Within DFT-PBE, AsBrMg₂ in R-3m, rhombohedral (biaxial ε_∥ = +0.5%, (10-10) plane) is found to have a cell parameter along the c axis of 19.83 Å, a volumetric mass density of 3.605 g/cm^3, a mean nearest-neighbour distance of 2.743 Å, a shortest As–X distance (X in the first shell) of 2.645 Å, a longest As–X distance (X = first-shell neighbor) of 2.649 Å and an out-of-plane strain normal to (10-10) of -0.580 %.

Within DFT-PBEsol, Cl₂CsITi in P4/mmm, tetragonal (uniaxial strain ε = -0.75% along [100]) is found to have a cell parameter along the c axis of 5.689 Å, a volumetric mass density of 4.307 g/cm^3, a mean nearest-neighbour distance of 2.802 Å, a shortest Ti–X distance (X in the first shell) of 2.516 Å, a longest Ti–X distance (X = first-shell neighbor) of 2.845 Å and an average transverse strain of 0.296 %.